BiS2Sb3Se4 (space group Pm) by r2SCAN+D3(BJ)+SOC → energy of mixing from Sb2SSe2 and Bi2SSe2 in the R3m structure -2.965 meV/atom